Formula & Case & Method & Remark & Result \\
\hline
Cu (111), bare & reaction C4H10O3P* + H2O → BuPO3H2 + OH* at a full inhibitor layer of butylphosphonic acid (bound by BuPO3H2 → PC4H10O3* + ½ H2; 5.4 per nm²), in-plane cell area 1.48 nm² & r2SCAN+rVV10 & other bonds change too & transition-state Bader charge of the reacting H atom 0.68 e \\
gas-phase dissociative electron attachment e⁻ + HfCp(OMe)3 → HfCp(OMe)2⁻ + OCH3 & - & r2SCAN-D4//ωB97X-D3(BJ) & not checked against measurements & reaction threshold energy from thermochemistry at 0 K 4.65 eV \\
a free-standing (011) film of 8 cation layers cut from polar orthorhombic (Pca21) Hf0.5Zr0.5O2 & polar axis c, Hf and Zr in alternate planes, with 1 HF taken up on each face per 37 Å² cell & r2SCAN+rVV10 & not checked against measurements; it may have no barrier to the lower form; only metastable & mean bond length in cation plane 1 from the P+ surface 2.080 Å; mean bond length in cation plane 2 from the P+ surface 2.147 Å; mean bond length in cation plane 3 from the P+ surface 2.119 Å; mean bond length in cation plane 4 from the P+ surface 2.127 Å; mean bond length in cation plane 5 from the P+ surface 2.118 Å; mean bond length in cation plane 6 from the P+ surface 2.127 Å \\
borosilicate glass with an atomic ratio B:Si = 4:15 (modeled as Si30B8O72) & reaction Si-O + H2O → Si-OH + H-O of one molecule with one Si-O bond, at one 1.63 Å bond picked for a low transition state and for a low product, with the attacked Si bonded to 4 O, and the leaving O to 1 B and 1 Si at an angle of 137° to the bond & PBE0-D3(BJ) on r2SCAN+rVV10 geometries & barely checked against measurements; the glass is a bond-switching model; probably about 0.2 eV too low, to judge by coupled cluster on molecules & saddle-point energy (isolated molecule + pristine glass taken as zero) 0.46 eV; ΔE‡ relative to the molecule's lowest minimum beside the bond 0.55 eV \\